{"compound": "Fe3O4", "space_group": "Imma", "method": "PBE+U", "magnetization M [μB per atom]": 0.57, "experiment": "Fe3O4 (inverse spinel, Fd-3m): saturation moment per atom = 0.57 μB (0 K, rounded value)"}
{"compound": "Li3AlP2", "space_group": "I-42d", "method": "LAK", "magnetization M [μB per atom]": 0.00}
{"compound": "Sr5CuF12", "space_group": "C2/m", "method": "DFT-r2SCAN", "remark": "the magnetic order is undecided", "magnetization M [μB per atom]": 0.06}
{"compound": "Zr4N5", "space_group": "I4/m", "method": "DFT-r2SCAN", "magnetization M [μB per atom]": 0.00}
{"compound": "In2Pa(PF6)F6", "space_group": "R-3", "method": "DFT-r2SCAN", "magnetization M [μB per atom]": 0.00}
{"compound": "Mn2CoNiGe2", "space_group": "P-6m2", "method": "DFT-r2SCAN", "magnetization M [μB per atom]": 0.00}
{"compound": "SrSnP", "space_group": "P4/nmm", "method": "DFT-PBE", "magnetization M [μB per atom]": 0.00}
{"compound": "MoOs6Si3", "space_group": "P4mm", "method": "DFT-r2SCAN", "magnetization M [μB per atom]": 0.00}
{"compound": "cubic K3ScF6", "space_group": "Fm-3m", "method": "r²SCAN+rVV10", "magnetization M [μB per atom]": 0.00}
{"compound": "Cs2PdBr4", "space_group": "I4/mmm", "method": "r²SCAN+rVV10", "magnetization M [μB per atom]": 0.00}
{"compound": "KTlS2", "space_group": "I4/mcm", "method": "HSEsol", "magnetization M [μB per atom]": 0.00}
{"compound": "NaFeS2", "space_group": "P1", "method": "DFT-r2SCAN", "magnetization M [μB per atom]": 0.00}
{"compound": "SrAuSb", "space_group": "P63/mmc", "method": "DFT-HSE06", "magnetization M [μB per atom]": 0.00}
{"compound": "Tl3CrCl5", "space_group": "C2/c", "method": "r²SCAN+U+rVV10", "magnetization M [μB per atom]": 0.00}
{"compound": "Bi2WO6", "space_group": "C2/m", "method": "DFT-r2SCAN", "magnetization M [μB per atom]": 0.00}
{"compound": "Cs4EuBeTe4", "space_group": "I222", "method": "DFT-PBE", "magnetization M [μB per atom]": 0.70}
{"compound": "Pd2MnSn", "space_group": "P4/mmm", "method": "DFT-PBE", "magnetization M [μB per atom]": 0.00, "experiment": "Pd2MnSn (Fm-3m): saturation moment per atom = 1.05 μB (ground state)"}
{"compound": "Li3CoS4", "space_group": "P-43m", "method": "r²SCAN+rVV10", "magnetization M [μB per atom]": 0.00}
{"compound": "ZnMoO4", "space_group": "P3121", "method": "r²SCAN+D4", "magnetization M [μB per atom]": 0.00}
{"compound": "MnVO3F3", "space_group": "R3", "method": "DFT-PBEsol", "magnetization M [μB per atom]": 0.00}
{"compound": "AgNiCl3", "space_group": "R3c", "method": "r²SCAN+U", "magnetization M [μB per atom]": 0.00}
{"compound": "CaCO3", "space_group": "C2", "method": "r²SCAN0", "magnetization M [μB per atom]": 0.00}
{"compound": "Sc2Au2In", "space_group": "P42/mnm", "method": "DFT-r2SCAN", "magnetization M [μB per atom]": 0.00}
{"compound": "TlAgB2Se4", "space_group": "P2/m", "method": "r²SCAN+rVV10", "magnetization M [μB per atom]": 0.00}